Compound	Symmetry	Theory	Lowest zone-center optical phonon frequency (negative if imaginary) [1/cm]
orthorhombic Hf<sub>2</sub>MoN<sub>4</sub>Zr	Pmmm	PBEsol	-93.71